The (11-20) surface of ZrNbCGe [P-3m1] (8.1 Å film) was studied in r2SCAN, where its γ_surf equals 2.18 J m⁻².
Within r²SCAN+SOC, the (11-20) face of Zr6InC [R-3] (film 12.8 angstroms in thickness) (remark: doubtful: it includes the strain energy of another functional's geometry) is found to have a γ_surf of 1.76 J m⁻².
Within r2SCAN, the (010) face of NbV2W3Mo6 [Cmmm] (film 14.0 angstroms in thickness) is found to have a γ_surf of 3.74 J m⁻².
The (001) face of Cu2ZrSSeTe [C2/m] (film 21.1 angstroms in thickness) was studied in HSE06, where its γ_surf equals 0.32 J m⁻².
The (101) surface of AgCu9 [P4/mmm] (5.1 Å film) was studied in SevenNet-l3i5 (machine-learned potential), where its γ_surf equals 1.39 J m⁻².
Within r²SCAN+SOC, the (110) face of SrAu2Ge2 [P4/nmm] (film 6.7 angstroms in thickness) (remark: doubtful: it includes the strain energy of another functional's geometry) is found to have a γ_surf of 0.86 J m⁻².
Within HSE12s, the (10-10) surface of CrRh5 [P-62m] (16.0 Å film) (remark: doubtful: it includes the strain energy of another functional's geometry) is found to have a γ_surf of 2.51 J m⁻².
Within HSE06, the (110) face of Ni4CuAl5 [P4/mmm] (film 8.2 angstroms in thickness) (remark: doubtful: it includes the strain energy of another functional's geometry) is found to have a γ_surf of 1.62 J m⁻².
The (100) surface of AgGaO2 [Pna21] (13.6 Å film) was studied in LDA (remark: doubtful: it includes the strain energy of another functional's geometry), where its γ_surf equals 1.13 J m⁻².
Within r2SCAN, the (001) face of Au2Ag [I4/mmm] (film 18.4 angstroms in thickness) is found to have a γ_surf of 0.91 J m⁻².
The (10-10) face of Y3Rh2NiIn3 [P-62m] (film 12.8 angstroms in thickness) was studied in PET-OMat-S (machine-learned potential), where its γ_surf equals 1.16 J m⁻².
The (100) surface of LaZn3Al [I4mm] (6.5 Å film) was studied in vdW-DF-cx (remark: doubtful: it includes the strain energy of another functional's geometry), where its γ_surf equals 1.58 J m⁻².